Computed values

According to r²SCAN, Zn5Ga12O2N14 (010) (Pnnm) has an ionization energy of 4.86 eV.
According to r²SCAN, ZnBe31O32 (P3m1) has a bulk modulus of 222 GPa.
According to HSE, Pb2Y3SbTe8 (C2/m) has a calculated band gap of 1.78 eV.
According to r²SCAN, Be3CoSe4 (I-42m) has a magnetic moment of 0.00 μB per atom.
At the HSE level, LiBaSb (P63/mmc) shows a calculated band gap of 1.26 eV.
At the r²SCAN level, ZrNb3O6 (0001) (P6322) shows an ionization energy of 3.46 eV.
At the r²SCAN level, TiCu2H3 (P4/nmm) shows a volume of 8.0 Å³ per atom.
According to r²SCAN, ScMg3B8 (Fmmm) has a volume of 9.7 Å³ per atom.